With r²SCAN+rVV10 and r²SCAN, we obtain for AgGaGeSe₄ in I-4 a largest squared electromechanical coupling factor for thickness-shear vibration of 1.1 %, a maximum effective transverse piezoelectric stress constant of a clamped thin film of 0.20 C/m² and a maximum harvesting FOM (e_31,f)²/(ε_0ε_r) of 0.47 GPa.
With DFT-r2SCAN, we obtain for AgZn₂AlS₄ in I-42m a largest squared electromechanical coupling factor for thickness-shear vibration of 1.4 %, a maximum effective transverse piezoelectric stress constant of a clamped thin film of 0.20 C/m² and a maximum harvesting FOM (e_31,f)²/(ε_0ε_r) of 0.5 GPa.